| Crystal | Space group | Method | Remark | Result | experiment |
|---|---|---|---|---|---|
| FeZrF$_6$ | P-1 | r²SCAN+U | - | largest atom-resolved magnetic moment 3.48 Bohr magnetons; magnetization 0.00 T; FM stabilisation energy against the most favourable competing order 0.0 meV per magnetic atom | - |
| TlCu(SO$_4$)$_2$ | P-3 | r2SCAN meta-GGA | the magnetic order is undecided | largest atom-resolved magnetic moment 1.04 Bohr magnetons; magnetization 0.14 T; FM stabilisation energy against the most favourable competing order 0.0 meV per magnetic atom | - |
| RbFeF$_3$ | R-3m | r²SCAN+rVV10 | - | largest atom-resolved magnetic moment 3.48 Bohr magnetons; magnetization 0.32 T | RbFeF3 (Pm-3m): ordered moment 4.6 μB (for Fe); RbFeF3 (phase not stated): saturation moment per atom 0.103 μB (1.46 K, weak spontaneous moment) |
| ScUO$_4$ | I4/mcm | r2SCAN meta-GGA | the magnetic order is undecided | largest atom-resolved magnetic moment 0.88 Bohr magnetons; magnetization 0.16 T; FM stabilisation energy against the most favourable competing order 0.0 meV per magnetic atom | - |
| K2UTe3 | C2/m | GGA-PBE | - | largest atom-resolved magnetic moment 2.16 Bohr magnetons; magnetization 0.00 T; FM stabilisation energy against the most favourable competing order -48 meV per magnetic atom | - |